First-principles data

Task: estimate the r2SCAN meta-GGA result for monoclinic Al2CuZr2 in C2/m, No. 12.
Answer: ρ × λ (worst axis) 24.4 ×10⁻¹⁶ Ω m²

Task: estimate the r2SCAN meta-GGA result for tetragonal YCm4N5 in I4/m, No. 87.
Answer: ρ × λ (worst axis) 88.9 ×10⁻¹⁶ Ω m² and spin polarization of the current 91 %

Task: estimate the r2SCAN+rVV10 result for tetragonal PdCa3Ba in I4mm, No. 107.
Answer: ρ × λ (worst axis) 40.1 ×10⁻¹⁶ Ω m² and spin polarization of the current -7 %

Q: What does r2SCAN+rVV10 give for tetragonal AgTe2Se in I4mm, No. 107?
A: The ρ × λ (worst axis) is 38.9 ×10⁻¹⁶ Ω m².

Q: What does r2SCAN meta-GGA give for orthorhombic AlInBa3Si2 in Imm2, No. 44?
A: The ρ × λ (worst axis) is 423 ×10⁻¹⁶ Ω m².

Task: estimate the r2SCAN meta-GGA result for rhombohedral tetratin triphosphide (Sn4P3) in R-3m, No. 166.
Answer: ρ × λ (worst axis) 31.6 ×10⁻¹⁶ Ω m²

Q: What does r2SCAN meta-GGA give for CaMg8 in I4/mmm?
A: The ρ × λ (worst axis) is 14.2 ×10⁻¹⁶ Ω m².

Q: What does r2SCAN meta-GGA give for hexagonal AlMn3Ta2 in P63/mmc, No. 194?
A: The ρ × λ (worst axis) is 43.9 ×10⁻¹⁶ Ω m².